First-principles data

The band of the Si-O stretch of OH bonded to Si (mixed with the motion of the slab's own bonds; Si-O stretch of O bonded to Hf and Si; one mode per cell) at the reacting site before the step O-H* + (O)2HfCl2* → (O)3HfCl* + HCl (earlier: HfCl4 binds at O-H and loses Cl as HCl, then the grafted group loses Cl as HCl to another O-H) on amorphous SiO$_{2}$ with a surface OH density of 4.1 nm⁻² (simulation cell of 1.5 nm²) was studied in r²SCAN+rVV10 (remark: not checked against measurements; one small patch, and a learned potential made the glass), where its IR intensity per cell with the field normal to the surface equals 0.1 km/mol.
The band of the antisymmetric deformation of CH3 bonded to N (the higher in wavenumber of 2 such; 3 modes per cell) at the reacting site after the step Si-H* + Hf(NEtMe)4 → Si-Hf(NEtMe)3* + HNEtMe on Si(111), with one H on each top Si atom (1.2 nm² cell) was studied in rev-vdW-DF2 (remark: not checked against measurements; the product may have lower forms), where its IR intensity per cell with the field normal to the surface equals 14 km/mol.